An In atom (neighbours O at 2.03, 2.04, 2.17, 2.22, 2.33 and 2.48 Å; nearest metal In at 3.07 Å; 4.85 Å from the defect) at an O vacancy holding one H (charge 0; as H on metal; the missing O was bonded to 2 In, 1 Ga and 1 Zn; nearest metals Zn at 1.9 Å, Ga at 2.0 Å, In at 2.5 Å, In at 3.0 Å and In at 3.6 Å) in amorphous indium gallium zinc oxide with an atomic ratio of In:Ga:Zn = 3:2:1 was studied in r2SCAN (remark: not checked against measurements; a learned potential made the glass; it may ionize in a larger cell; this method's Ga and In couplings were 30 to 70% too small in two measured radicals; the isotropic part lacks core polarization; this form is never the stable one in HSE06), where its isotropic ¹¹⁵In hyperfine coupling equals 218 MHz, its principal ¹¹⁵In hyperfine value (smallest in size) equals 216 MHz, its principal ¹¹⁵In hyperfine value (middle in size) equals 217 MHz and its principal ¹¹⁵In hyperfine value (largest in size) equals 221 MHz. Within LAK on r2SCAN geometries, an O atom (bonded to 1 In and 2 Ga; 3.95 Å from the defect) at an O vacancy (charge 0; the missing O was bonded to 2 In and 2 Ga; nearest metals Ga at 1.6 Å, In at 2.0 Å, In at 2.2 Å, Ga at 2.2 Å and Zn at 3.5 Å) in amorphous indium gallium zinc oxide with an atomic ratio of In:Ga:Zn = 2:3:1 (remark: such values missed their lab check; a learned potential made the glass) is found to have a quadrupole coupling C_Q of ¹⁷O of 5.45 MHz. Within ωB97M-V/SMD//B3LYP-D4, the aqueous cleavage of the Ge-Ge bond of GeH2(GeH3)-GeH3 (a cluster model of germanium) by HF (no further explicit waters, etchant at 1 mol/L, direct path with no adduct) (remark: this method missed its lab check; ωB97M-V's barriers for Ge and SiGe are far above those from measured etch rates) is found to have a gas-phase electronic part of the Gibbs energy barrier at 25 °C of 234.0 kJ/mol, a continuum solvation part of the Gibbs energy barrier at 25 °C of -64.2 kJ/mol, a zero-point part of the Gibbs energy barrier at 25 °C of -3.9 kJ/mol, a thermal enthalpy part of the Gibbs energy barrier at 25 °C of -1.0 kJ/mol and an entropic (-TΔS) part of the Gibbs energy barrier at 25 °C of 28.8 kJ/mol. aqueous-phase silicon–oxygen bond scission by H3PO4 with H3O⁺ participation in silicon oxynitride modeled as the Si(NH2)3-OSiH3 cluster (explicit solvation by 3 extra waters, 1 molar etchant in preassociated form, associative channel) was studied in PBE0-D3(BJ)/SMD//B3LYP-D4 (remark: this method missed its lab check; probably overstates the barrier, as another protonated group would leave first), where its Gibbs energy barrier at 25 °C (largest rise from the reactants or any minimum reached first) equals 71.5 kJ/mol and its log10 of the Eyring rate per bond in s⁻¹ (25 °C, 1 mol/L of preassociated etchant) equals 0.3. Within r2SCAN+rVV10//rev-vdW-DF2, SiHCl2 adsorbed on Si-terminated NbSi2(10-12) precovered with 16.3 F per nm² (1.53 nm² cell) (remark: the same calculation in rev-vdW-DF2 missed its lab check on clean surfaces; the surface itself rearranges; the layer rearranges into a higher form than its reference, and a lower one may exist; an adsorbed state may be short-lived; the layer has a lower arrangement that the search missed; may include a further rebuilding of the surface) is found to have a formation energy (against HCl(g), SiH4(g) and H2(g)) of -0.68 eV and a change in adsorption energy from the clean surface (positive if weaker) of 1.90 eV. Within HISS, a V_N–H complex near the Si3N4/polar GaN interface (Ga-face (0001) GaN/a-Si3N4 interface 1, 1.2 Å into the Si3N4) (remark: one site in one model; the passivant doesn't stay bonded at the defect; not checked against measurements) is found to have a passivation reaction energy (negative if exothermic) exchanging atoms with H2 molecules (Fermi level at mid-gap of GaN) of -0.60 eV. Within PW6B95-D3(BJ)//ωB97X-D3(BJ), the gas-phase ligand exchange TaHI4 + BH3 → TaH2I3 + BH2I (remark: not checked against measurements) is found to have a reaction enthalpy at 298 K of 64.8 kJ/mol. Within RPBE//r2SCAN+rVV10, the reaction Ga(C2H5)3(g) → Ga(C2H5)2* + C2H5* (dissociative adsorption; Ga(C2H5)2 goes to the As atom and C2H5 to the Ga atom) at the two atoms of one dimer (bare Ga and bare As) on clean GaAs(001)-c(4×4)α (the dimer is the middle one of its block, 1.28 nm² cell) (remark: not checked against measurements) is found to have an adsorption energy before reaction (negative if bound) of 0.68 eV and a reaction energy (from the separated reactants to the product) of -0.34 eV. Within r2SCAN+rVV10 on rev-vdW-DF2 geometries, an ordered monolayer of the thiol C11H25NS (R-SH → RS* + ½ H2, R = 11-aminoundecyl) on bare (111)-oriented silver surface (remark: not checked against measurements; without the metal adatoms that real thiolates bind; a small difference, which magnifies errors) is found to have a reaction energy per added molecule (on going from 3.97 to 4.63 per nm², negative if favourable) of -1.7 eV and a reaction energy per added molecule (on going from 4.63 to 5.56 per nm², negative if favourable) of -1.6 eV. Within ωB97M-V/SMD//B3LYP-D4, the aqueous oxidation of the Si-Ge bond of SiH2(GeH3)-GeH3 (a cluster model of SiGe) by HO2⁻ (2 further explicit waters, etchant at 1 mol/L, multistep oxidation) (remark: this method missed its lab check; the change with temperature is unreliable; ωB97M-V's barriers for Ge and SiGe are far above those from measured etch rates) is found to have a Gibbs energy barrier at 80 °C (largest rise from the reactants or any minimum reached first) of 63.6 kJ/mol and a log10 of the Eyring rate per bond in s⁻¹ (80 °C, 1 mol/L of etchant) of 3.5. Within rev-vdW-DF2, the reaction IrCp(CO)2* → Ir(CO)2* + (Cp)* on Ir(211) precovered with 7.7 O per nm² (surface cell area 1.82 nm²) (remark: this method missed its lab check on clean surfaces' barriers; an adsorbed state may be short-lived; the barrier may be too high, as the path starts above the reactants' lowest state; no saddle was found on the path) is found to have an energy of the proposed path's top above the adsorbed reactant of 0.32 eV. Within r2SCAN, an ordered substitutional alloy with Al occupying 1/16 of the Ru sites in ruthenium (Ru) in P6_3/mmc, hexagonal (Ru15Al (P-6m2), uncharged cell, stretched in the [0001] direction with all other strains free to relax) (remark: run without spin, though a magnetic state lies lower at the highest stress) is found to have a true tensile stress (at 15% tensile strain) of 33.4 GPa and a true tensile stress (at 17.5% tensile strain) of 31.7 GPa.